According to HSE06 hybrid DFT, tetragonal YPd2Ge2(100) surface (I4/mmm, no. 139) (film thickness 4.2 Å) (remark: doubtful) has a D(E) averaged from about 0.2 eV below to about 0.2 eV above EF of 0.484 states/eV per atom.

At the DFT (PBEsol) level, BaMoSbO6 (P312) shows a D(E) averaged from about 0.2 eV below to about 0.2 eV above EF of 0.280 states/eV per atom, a Voigt–Reuss–Hill shear modulus of 33.13 GPa, a Young's modulus (Voigt–Reuss–Hill average) of 87.90 GPa, a C11 of 193.6 GPa, a C12 of 108.9 GPa and a C13 of 43.47 GPa.